Computed values

diamond cubic Si (space group Fd-3m), Al on Si's site next to a vacancy of Si, charge 0, spin 1/2, about C2h symmetry, nucleus: Si with 3 Si at 2.35 to 2.40 Å and 1 Al at 2.78 Å, 3.69 Å from the atom with the most spin, mean of 4 alike / PBEsol on HSE06 geometries (remark: sensitive to the k-mesh; rough, as it's sensitive to the k-mesh; the isotropic part lacks core polarization) / Fermi-contact hyperfine coupling a for silicon-29: -34.7 MHz / ²⁹Si dipolar hyperfine coupling T (A∥ = a_iso + 2T): -4.73 MHz